{"formula": "TiCl4 adsorbed on the H-precovered Si-terminated C54-TiSi2(111) surface (17.6 H/nm²)", "case": "1.36 nm² surface supercell", "xc": "optB88-vdW//rev-vdW-DF2", "remark": "the layer has a lower arrangement that the search missed; the search may have missed a lower arrangement of the layer; may include a further rebuilding of the surface; a rough estimate, and no saddle; the path's top lies elsewhere", "energy cost of forcing the molecule through the layer, with respect to the gas [eV]": 0.09}
{"formula": "bare monoclinic HfO2(-111)", "case": "C atom (bonded to 3 H and Al) of intact adsorbed AlMe2(OiPr), coverage 0.76 per nm²", "xc": "r2SCAN+rVV10", "min. C-H bond distance [Å]": 1.09, "max. C-H bond distance [Å]": 1.10, "bonded C–Al distance [Å]": 1.95, "height z (z = 0 at the top heavy atom of the adsorbate-free surface) [Å]": 2.9}
{"formula": "homogeneous gas-phase protolytic reaction between W(OH)2Cl3 and H2O producing W(OH)3Cl2 and HCl", "xc": "ωB97M-V//ωB97X-D3(BJ)", "remark": "this method missed its lab check on activation energies; the saddle lies below the separated products; strong spin-orbit coupling is left out", "ΔH‡(298 K) relative to separated reactants on the doublet surface [kJ mol⁻¹]": 3.8}
{"formula": "germanium", "case": "sulfur-gallium pair (S_Ge–Ga_Ge), at the measured lattice, charge 0, spin 1/2, about C3v symmetry, nucleus: Ga with 3 Ge at 2.43 Å and 1 S at 2.52 Å, part of the defect, 4.03 Å from the atom with the most spin", "xc": "DD-PBE0 on HSE06 geometries", "remark": "the cell is far too small for this state; sensitive to the k-mesh; the isotropic part lacks core polarization", "gallium-69 contact hyperfine constant [MHz]": 27.2, "⁶⁹Ga anisotropic hyperfine parameter b (A∥ = a + 2b) [MHz]": 2.10}
{"formula": "bare monoclinic ZrO2(-111)", "case": "ordered monolayer of the phosphonic acid C12H11O3P (R-PO(OH)2 → RPO3H* + H*, R = biphenyl-4-yl, H* on a surface anion), 2.25 molecules per nm², 1 per cell", "xc": "r2SCAN+rVV10 on rev-vdW-DF2 geometries", "remark": "this kind of calculation missed its lab check; such changes were mostly too negative; protons moved, so the layer isn't quite the equation's product", "WF shift vs. uncoated substrate (flat-band vacuum-level step) [eV]": -1.23}
{"formula": "TiN(001)/monoclinic HfO2(010)/TiN(001) capacitor with excess oxygen (3.7 atoms/nm²)", "case": "Ti atom (bonded to 5 N at 2.02 to 2.21 Å and 1 H at 2.10 Å; bonded to the added H; in the electrode's outer plane) at H on O's site (2.0 Å into the monoclinic HfO2(010) from the electrode's outer plane) in a stack", "xc": "LAK ΔSCF on r2SCAN geometries", "remark": "atoms' shifts narrowly missed their lab check; one small model of the interface", "Ti 2p core-level shift relative to the same atom in the defect-free structure [eV]": -0.47}
{"formula": "4H-SiC(0001), with one OH on each top Si atom", "case": "ordered monolayer of the aminosilane C15H33NSi (O-H* + R-SiMe2(NMe2) → O-SiMe2R* + HNMe2, R = undec-10-enyl), 2.04 molecules per nm², 1 per cell", "xc": "rev-vdW-DF2", "remark": "this kind of calculation missed its lab check; on the hexagonally stacked one of this polytype's two terraces; such changes were mostly too negative; the uncoated slab has two close forms, which differ in work function; the reference surface relaxed to a lower form", "WF shift vs. uncoated substrate (flat-band vacuum-level step) [eV]": -0.31}
{"formula": "α-quartz SiO2", "sg": "P3221", "case": "C on Si's site next to a vacancy of O, net spin 1 μB at charge +1 and 0 μB at charge 0, in a metastable form at charge 0", "xc": "r²SCAN", "remark": "one charge is never the lowest (negative U); other motions may carry the capture; one vibration describes it poorly; from an extrapolated curve; such barriers missed their lab check, and real ones can be far lower", "nonradiative electron capture barrier in the Marcus approximation, charge state +1 before capture [eV]": 0.10}
{"formula": "polar Pca2_1 Hf0.5Zr0.5O2(001) slab between the Ta faces of two TaN(111) electrodes shorted together", "case": "8 cation planes thick, ordered alloy, rock-salt TaN strained to fit the film, abrupt single-domain model, polarization counted from cubic fluorite, with 1/2 H added for each outermost cation at its top interface, at the bottom electrode", "xc": "PBEsol with a finer k-mesh on r2SCAN+rVV10 geometries", "remark": "the same calculation in r2SCAN+rVV10 missed its lab check; an electrode reconstructed; includes any change in the interface's bonding", "ΔφBn on switching P from pointing toward the electrode to pointing away from it [eV]": -0.76}
{"formula": "an As dangling bond (backed by two Ga) near the interface of Al2O3 on As-terminated GaAs(001)", "case": "0.7 Å into the GaAs from interface 1, the upper As-terminated (001) face of GaAs against Al2O3, total charge 0, reaction: As-H + H′2 → As-H′ + HH′", "xc": "r2SCAN+rVV10", "remark": "one path at one site in one model; an end point may not be fully relaxed; not checked against measurements", "initial state (IS) energy with the noninteracting neutral passivated defect and H2 gas molecule as the reference [eV]": 0.28}
{"formula": "InAlP2 (P-4m2) with Zn on 6.25% of the In sites (6.8×10²⁰ cm⁻³)", "case": "ordered alloy, periodic array of neutral dopants, at the undoped r2SCAN lattice, no spin-orbit coupling", "xc": "TASK on r2SCAN geometries", "remark": "the same calculation in HSE06 missed its lab check", "hole optical mass [m0]": 0.656, "ωp (unscreened) [eV]": 1.20}
{"formula": "heavily Tl-doped Si3Ge (P-4m2) with 3.12% substitution on the Ge sublattice (3.8×10²⁰ cm⁻³)", "case": "long-range-ordered alloy, regularly spaced neutral dopants, constrained to the pristine r2SCAN cell, no SO coupling", "xc": "TASK on r2SCAN geometries", "remark": "not checked against measurements", "doping-induced valence band edge shift (aligned at the host cores) [eV]": 0.169, "VBM spectral weight [%]": 80, "Tl contribution to the valence band maximum [%]": 7.7, "dopant-induced CB edge shift (host-core reference) [eV]": 0.015, "Bloch character retained by the conduction band edge [%]": 99, "Tl contribution to the conduction band minimum [%]": 1.4}
{"formula": "cubic diamond (carbon)", "case": "molybdenum on a lattice site (Mo_C), charge 0, spin 1, about Td symmetry, nucleus: C with 4 C at 1.54 to 1.56 Å, 2.96 Å from the atom with the most spin, mean of 12 alike", "xc": "HSE06", "¹³C isotropic hyperfine parameter a_iso [MHz]": -0.09, "axial component b of the carbon-13 hyperfine tensor (A∥ = a + 2b) [MHz]": 0.69, "Voronoi atomic spin population ρ [electrons]": 0.003, "p-orbital spin population in the atom's PAW sphere [electrons]": -0.001}
{"formula": "rutile germanium oxide", "case": "palladium substitutional on germanium (Pd_Ge), charge -1, spin 1/2, about C2h symmetry, nucleus: O with 2 Ge at 1.84 to 1.86 Å and 1 Pd at 1.99 Å, 1.99 Å from the atom with the most spin, mean of 2 alike", "xc": "r2SCAN on HSE06 geometries", "remark": "in a test radical the isotropic part was over 25% off the all-electron value", "isotropic part of the ¹⁷O hyperfine tensor [MHz]": -33.3, "anisotropic ¹⁷O hyperfine coupling constant b (A∥ = a + 2b) [MHz]": -5.11}
{"formula": "interstitial O in amorphous In-Ga-Zn-O with an In:Ga:Zn atomic ratio of 1:1:2", "case": "site whose relaxed q = 0 state is a peroxy group, bonds in Å: first O to Ga 1.89 and 1.97, second O to Zn 2.10 and In 2.14", "xc": "HSE06 (relaxed in HSE06)", "remark": "a learned potential made the glass; not checked against measurements, and a related check on crystals missed; one site in one model; includes a lasting rearrangement of the glass; a lower form of another sort isn't counted", "effective correlation energy U [eV]": -1.00}
{"formula": "near-interfacial silicon vacancy in a SiO2/Si0.5Ge0.5 heterostructure ((001) orientation, Si0.5Ge0.5 strained in plane to match silicon)", "case": "z = 7.9 Å into Si0.5Ge0.5, with z = 0 at interface 1, site surrounded by 2 Ge and 2 Si nearest neighbours", "xc": "HISS", "remark": "one site in one model; the same calculation in HSE06 missed its lab check", "U_eff (q = -1) [eV]": 0.31}
{"formula": "amorphous Al2O3 with 7.2 OH per nm²", "case": "N atom (in C12H33N4Zr; bonded to 2 C and Zr; one of 3 alike) of reacted Zr(NEtMe)4 (turned into C12H33N4Zr (with H from the slab, on O)), coverage 0.45 per nm²", "xc": "HSE06 ΔSCF on r2SCAN+rVV10 geometries", "remark": "not checked against measurements; one small patch, and a learned potential made the glass; the surface is metastable, as it has a lower form; other products may be lower", "N 1s core-electron binding energy shift ΔCEBE relative to N with 2 C and Zr as bonded neighbours in Zr(NEtMe)4 vapour [eV]": 0.23}
{"formula": "β-trisilicon tetranitride", "case": "magnesium-hafnium pair (Mg_Si–Hf_Si), overall spin moment 0 μB when the defect charge is 0, 1 μB when it is -1", "xc": "DD-r2SCAN", "acceptor ionization energy (−1/0) [eV]": 1.11, "(−1/0) CTL below the CBM [eV]": 5.84}
{"formula": "monoclinic As2Se3", "sg": "P21/c", "case": "interstitial Cr", "xc": "r2SCAN+rVV10", "distance between Cr and its nearest neighbor Se in the +3 charge state [Å]": 2.54, "distance between Cr and its nearest neighbor Se in the +2 charge state [Å]": 2.57, "distance between Cr and its nearest neighbor Se in the -1 charge state [Å]": 2.46, "distance between Cr and its nearest neighbor Se in the -2 charge state [Å]": 2.45, "distance between Cr and its nearest neighbor Se in the -3 charge state [Å]": 2.45}
{"formula": "wurtzite Al0.75Sc0.25N with C and O substituting for 2.08% and 2.08% of the anions, respectively", "case": "stress-free, single Al36Sc12CN46O special quasirandom structure, collective polarization reversal through the hexagonal-BN-like intermediate", "xc": "GGA-PBEsol", "remark": "not checked against measurements", "transition-state energy for polarization switching, relative to the initial polar state [meV per formula unit]": 83.1, "ΔE between final and initial polarization states, E_final − E_initial, with dopants kept on their original sites [meV per formula unit]": 5.4, "half the switched polarization along c [μC/cm2]": 111.4}
{"formula": "rutile titania", "sg": "P42/mnm", "case": "nickel substitutional on titanium (Ni_Ti), charge +1, spin 1/2, about C1 symmetry, nucleus: Ti with 6 O at 1.82 to 2.24 Å, 2.24 Å from the atom with the most spin", "xc": "HSE06", "remark": "not checked against measurements; this charge is never the stable one; the ground state is unsure", "⁴⁷Ti quadrupolar coupling constant [MHz]": 23.8, "asymmetry of the EFG tensor": 0.87}
{"formula": "elementary step HCOOH* → HCO* + OH* over Ir(111) at an (EtCp) precoverage of 1.2 per nm²", "case": "1.61 nm² surface supercell", "xc": "rev-vdW-DF2", "remark": "this method missed its lab check on clean surfaces' barriers; any barrier to entering the layer is left out", "ETS relative to the gas-phase reactant [eV]": -0.37}
{"formula": "single Si atom on free-standing monolayer 1H-MoS2 with two S vacancies, one per face, as close together as possible", "xc": "r2SCAN+rVV10", "remark": "bonds of the sheet break open; only between two bound sites, not for getting free; assumes that the spin changes freely", "zero-point energy correction to the permeation barrier from the adsorption site [eV]": -0.01}
{"formula": "perovskite CaTiO3 with 1 In for Ti and 1 F for O in 8 formula units", "case": "lowest arrangement found, stress-free, space group P1", "xc": "r2SCAN+rVV10", "remark": "not checked against measurements", "ECoN(Ti)": 5.7, "largest deviation of Ti from its ideal lattice site [Å]": 0.18, "average In bond length [Å]": 2.098, "min. In bond length [Å]": 2.081, "ECoN(In)": 5.9, "largest deviation of In from its ideal lattice site [Å]": 0.06}